Simulation summary

Task: estimate the vdW-DF3-opt2 result for Y6Rh5Pd [Cmmm, no. 65].
Answer: density of states within about 0.4 eV of the Fermi level 0.508 states/eV per atom

Task: estimate the SOGGA result for a bismuth atom occupying a silicon lattice site (Bi_Si) (site 3 of 3) in Ca2PtPd3Si4 [C222, no. 21] (1/12 substitution).
Answer: density of states within about 0.4 eV of the Fermi level 0.434 states/eV per atom

Task: estimate the r2SCAN result for Nb substituting for Ti in TiVAl2 [P4/mmm] (1 in 9).
Answer: density of states within about 0.4 eV of the Fermi level 0.680 states/eV per atom

Q: What does HSE06+D3(BJ) give for Ta2NbWS8 [P-6m2, no. 187]?
A: The density of states within about 0.4 eV of the Fermi level is 0.423 states/eV per atom.